First-principles data

- Si, complex formed by substitutional Zn and a Si interstitial, net spin moment: 0 μB for charge +2, 1 μB for charge +1: HISS (remark: it has rearranged away from the named sites; this method missed its lab check) (+2/+1) CTL above the VBM 0.53 eV, (+2/+1) CTL below the CBM 0.89 eV
- gallium phosphide (GaP), complex formed by a substitutional Te impurity at the P site and a missing P atom, lowest-energy configuration for each charge state: DD-r²SCAN (remark: not checked against measurements) (+2/0) CTL above the VBM 0.81 eV, d(E_T − E_V)/dp, +2/0 level -50 meV/GPa, pressure derivative of the (+2/0) level depth below the conduction-band minimum 33 meV/GPa
- cubic Dy2O3, Au interstitial: r²SCAN with HSE06 band edges (remark: a lower state may be missing; spin-orbit coupling matters here, and is left out; less sure for a partly filled d or f shell; the carriers may be the host's own; an unsure finite-size correction; a charge may not be stable; the host's gap may be too narrow) (+4/+3) CTL above the VBM 0.33 eV, (+4/+3) CTL below the CBM 5.12 eV
- ordered Hf0.5Zr0.5O2 [P-1], substitutional P impurity at the O site, ordered alloy, Wyckoff position 2i with 1 Hf, 2 Zr and 1 O neighbors at an average distance of 2.20 Å: HSE06 (remark: an unsure finite-size correction; the host's gap may be too narrow; not checked against measurements) (+7/+5) CTL above the VBM 2.04 eV, (+7/+5) CTL below the CBM 3.41 eV
- sinoite (Si2N2O), complex formed by a missing O atom and a missing Si atom, lowest-energy configuration for each charge state: r2SCAN (remark: not checked against measurements) (−1/−2) CTL above the VBM 2.52 eV, d(E_T − E_V)/dp, -1/-2 level 33 meV/GPa, pressure derivative of the (-1/-2) level depth below the conduction-band minimum 34 meV/GPa
- gallium arsenide (GaAs), substitutional Ta impurity at the Ga site, lowest-energy configuration for each charge state: DD-r²SCAN (+1/0) CTL above the VBM 0.51 eV, d(E_T − E_V)/dp, +1/0 level -7 meV/GPa, pressure derivative of the (+1/0) level depth below the conduction-band minimum 121 meV/GPa
- alpha-Al2O3, Cu interstitial, net spin moment: 1 μB for charge +2, 0 μB for charge +1: r2SCAN (remark: this method missed its lab check) (+2/+1) CTL above the VBM 2.10 eV, (+2/+1) CTL below the CBM 5.05 eV
- zinc-blende AlP [F-43m], Cd on Al's site: HSE06 (remark: may be too deep; a less sure level; not checked against measurements) (0/−1) CTL above the VBM 0.58 eV, (0/−1) CTL below the CBM 1.70 eV
- magnesium oxide (MgO), missing Mg atom, net spin moment: 4 μB for charge +2, 3 μB for charge +1: HISS (remark: the spin is unsure; this method missed its lab check) (+2/+1) CTL above the VBM 0.52 eV, (+2/+1) CTL below the CBM 7.29 eV
- Bi3SbTe6 [R-3m], Mg interstitial, alloy with ordered site occupancies: DD-RSH-CAM + a hydrogenic model with r²SCAN's band mass (remark: a lower state may be missing; spin-orbit coupling matters here, and is left out; this method missed its lab check) (+2/+1) CTL above the VBM 0.56 eV, (+2/+1) CTL below the CBM 0.00 eV, (+1/0) CTL above the VBM 0.56 eV, (+1/0) CTL below the CBM 0.00 eV
- YAl3N4 [Cm], Ba on Al's site, an ordered alloy, on the 2a site with 4 N neighbours at a mean 1.96 Å: r²SCAN with HSE06 band edges + a polaron self-interaction correction (remark: the host's gap may be too narrow; this method missed its lab check) (0/−1) CTL above the VBM 0.69 eV, (0/−1) CTL below the CBM 3.02 eV
- ordered Mg0.25Zn0.75Se [P-43m], substitutional C impurity at the Se site, alloy with ordered site occupancies: DD-RSH-CAM (0/−1) CTL above the VBM 1.22 eV, (0/−1) CTL below the CBM 2.16 eV, (−1/−2) CTL above the VBM 2.39 eV, (−1/−2) CTL below the CBM 0.98 eV
- MgAl2O4 spinel [Fd-3m], Gd on Al's site: r²SCAN with HSE06 band edges + a polaron self-interaction correction (remark: the host's gap may be too narrow; 4f levels left out) (+1/0) CTL above the VBM 0.85 eV, (+1/0) CTL below the CBM 6.33 eV
- C [Fd-3m], Cd on C's site, net spin 2 μB at charge 0 and 1 μB at charge -1: HISS (remark: this method missed its lab check) (0/−1) CTL above the VBM 2.85 eV, (0/−1) CTL below the CBM 3.17 eV
- ordered GeSe0.75S0.25 [P-1], substitutional Ti impurity at the Ge site, at the 2i position of the ordered alloy, a site surrounded by 1 S and 2 Se atoms at 2.53 Å on average: r²SCAN+rVV10 with HSE06 band edges (remark: less sure for a partly filled d or f shell; this method missed its lab check) (+1/0) CTL above the VBM 0.66 eV, (+1/0) CTL below the CBM 0.79 eV, (0/−1) CTL above the VBM 1.20 eV, (0/−1) CTL below the CBM 0.26 eV
- ordered Ga0.75Al0.25P [P-43m], substitutional Fe impurity at the Al site, alloy with ordered site occupancies: HSE06 (remark: less sure for a partly filled d or f shell; this method missed its lab check) (0/−1) CTL above the VBM 0.79 eV, (0/−1) CTL below the CBM 1.50 eV